Computed values

r-BN in R3m, at 1.5 GPa by r2SCAN+rVV10 → lattice constant a 2.499 Å, unit cell dimension c 9.387 Å, mass per unit volume 2.436 g/cm³, average nearest-neighbor distance ⟨d_NN⟩ 1.443 Å, min. N–1NN distance 1.443 Å, distance from nitrogen to the furthest atom in its first coordination sphere 1.443 Å [experiment: BN (r-BN, R3m) at ambient pressure: a = 2.504, c = 10 Å (298 K, X-ray structural analysis); BN (rhombohedral, R3m) at ambient pressure: density 2.25 g/cm³]
orthorhombic As₂BaMnOTi in #47 by r²SCAN → lattice constant a 3.969 Å, lattice parameter b 4.181 Å, unit cell dimension c 7.152 Å, mass per unit volume 5.680 g/cm³, average nearest-neighbor distance ⟨d_NN⟩ 2.457 Å